DFT results

With rev-vdW-DF2, we obtain for atomic chlorine incorporated interstitially just below the (0001)-oriented Ru surface (1.7 Cl atoms/nm², most stable site 2.15 to 4.3 Å deep) (remark: this method missed its lab check on pure metals; metastable, as a structure with a displaced host atom lies over 1 eV lower) a Cl absorption energy relative to gas-phase HCl − ½ H2 (negative = exothermic) of 7.32 eV and a ΔE vs. Cl(ads) of 9.01 eV.